Calculated properties

wurtzite GaN (P63mc), B on Ga's site next to Li on Ga's site, charge -2, C1 symmetry, local vibrational mode: the highest of 8 found about its light atoms, mainly a stretch of N-B
functional: r2SCAN
remark: further local modes may be missing
share of the mode's kinetic energy (on the defect's B): 0.50
share of the mode's kinetic energy (on an N 1.55 Å from the defect's B): 0.33
share of the mode's kinetic energy (on an N 1.72 Å from the defect's B): 0.03
share of the mode's kinetic energy (on an N 1.69 Å from the defect's B): 0.03
share of the mode's kinetic energy (on an N 1.70 Å from the defect's B): 0.03
angle of the motion from the c axis (for the defect's B): 70 degrees